First-principles data

AlTa<sub>8</sub> in I4/mmm, No. 139, biaxially strained by +1% in the (001) plane by DFT-LDA → density of states within about 0.2 eV of the Fermi level 1.086 states/eV per atom
RuCaSi<sub>2</sub> in P4/mmm, No. 123 by PET-OMAD-S (machine-learned potential) → shear modulus (Hill average) 61.63 GPa, Young's modulus (Hill average) 156.2 GPa, elastic constant C11 178.0 GPa, elastic constant C12 64.96 GPa, elastic constant C13 86.86 GPa, elastic constant C33 176.0 GPa